When tetragonal AlGa2Mn3 [P4/mmm, No. 123] is calculated with r2SCAN, the enthalpy of formation is -0.26 eV atom⁻¹.